{"formula": "Y6NiSb2", "sg": "P-62m, hexagonal", "xc": "LDA", "density of states N(E) averaged over approximately EF ± 0.4 eV [states/eV per atom]": 1.222, "largest atomic spin magnetic moment [Bohr magnetons]": 0.000}
{"formula": "NbSi", "sg": "P213, cubic", "case": "neutral niobium vacancy, calculated in a cell of 32 atoms", "xc": "HSE06", "density of states N(E) averaged over approximately EF ± 0.4 eV [states/eV per atom]": 0.416}
{"formula": "MgV4O10", "sg": "Amm2", "xc": "PBEsol", "density of states N(E) averaged over approximately EF ± 0.4 eV [states/eV per atom]": 0.231, "spin polarization near EF [%]": 83.08, "largest atomic spin magnetic moment [Bohr magnetons]": 0.530}
{"formula": "Fe2PtNi2", "sg": "P4mm, tetragonal", "xc": "PBEsol", "remark": "doubtful", "density of states N(E) averaged over approximately EF ± 0.4 eV [states/eV per atom]": 1.016, "spin polarization near EF [%]": -38.70}
{"formula": "Nb5W4", "sg": "I4/mmm, tetragonal", "case": "hafnium replacing niobium (8-fold site), 1/15 substitution", "xc": "r2SCAN", "density of states N(E) averaged over approximately EF ± 0.4 eV [states/eV per atom]": 0.827}
{"formula": "La8Pt2Se2TeS3", "sg": "C2/m, monoclinic", "xc": "PBEsol", "density of states N(E) averaged over approximately EF ± 0.4 eV [states/eV per atom]": 0.657, "energy of mixing ΔE_mix (reference states: La4PtSeS2 and La4PtSeTe2, both in space group Imma) [meV per atom]": 15.24}
{"formula": "TiNbSi", "sg": "P31m, trigonal", "case": "molybdenum replacing titanium, 1/9 substitution", "xc": "r2SCAN", "density of states N(E) averaged over approximately EF ± 0.4 eV [states/eV per atom]": 0.737}
{"formula": "La5Si3O", "sg": "Fmmm", "case": "F substituting for O, 1 in 4", "xc": "r2SCAN+D3(BJ)-ATM", "remark": "doubtful: the cells may differ in a second way, such as a distortion that only some of them made, so their differences needn't come from the stated change", "density of states N(E) averaged over approximately EF ± 0.4 eV [states/eV per atom]": 0.777}